Computed values

## initially bare Ru(0001), then modified (added H: 1.3 per nm²), recoil ejection of H from the surface, kick along the outward normal to the H atom, which has 3 H-Ru bonds to the surface and is outermost, 0.76 nm² cell at 0 K, one trajectory after a recoil of 3.067 eV
r2SCAN molecular dynamics results
height of the H atom above its initial position at 2.29 fs: 0.54 Å
height of the H atom above its initial position at 5 fs: 1.06 Å
height of the H atom above its initial position at 8.83 fs: 1.58 Å
height of the H atom above its initial position at 13.66 fs: 2.02 Å
height of the H atom above its initial position at 22.12 fs: 2.54 Å

## Si(111), with one CH3 on each top Si atom, recoil ejection of H from the surface, kick along the outward normal to the H atom, which has 1 H-C bond to the surface and is outermost, 1.15 nm² cell at 0 K, one trajectory after a recoil of 5.272 eV
r2SCAN molecular dynamics results
height of the H atom above its initial position at 1.75 fs: 0.54 Å
height of the H atom above its initial position at 3.84 fs: 1.05 Å
height of the H atom above its initial position at 6.77 fs: 1.53 Å
height of the H atom above its initial position at 13.08 fs: 2.03 Å
height of the H atom above its initial position at 27.53 fs: 2.53 Å

## α-cristobalite SiO2(101) with 4.9 single silanols per nm², recoil ejection of H from the surface, kick along the outward normal to the H atom, which has 1 H-O bond to the surface and is outermost, 1.63 nm² cell at 0 K, one trajectory after a recoil of 7.426 eV
r2SCAN molecular dynamics results
height of the H atom above its initial position at 1.46 fs: 0.54 Å
height of the H atom above its initial position at 3.12 fs: 1.05 Å
height of the H atom above its initial position at 5.22 fs: 1.51 Å
height of the H atom above its initial position at 9.16 fs: 2.02 Å
height of the H atom above its initial position at 14.97 fs: 2.50 Å

## H-terminated Si0.5Ge0.5(100)-(2×1) (one H per dimer atom) after addition of 0.8 HF per nm², recoil ejection of H from the surface, kick along the outward normal to the H atom, which has 1 H-Ge bond to the surface and is outermost, 1.22 nm² cell at 0 K, one trajectory after a recoil of 3.333 eV
r2SCAN molecular dynamics results
height of the H atom above its initial position at 2.26 fs: 0.53 Å
height of the H atom above its initial position at 5.26 fs: 1.05 Å
height of the H atom above its initial position at 9.73 fs: 1.56 Å
height of the H atom above its initial position at 16.03 fs: 2.05 Å